Q: What does ωB97M-V/SMD//B3LYP-D4 with no outer waters give for aqueous [Ag(OH)2]⁻ (linear, singlet)?
A: The WBI(Ag–OH) is 0.31.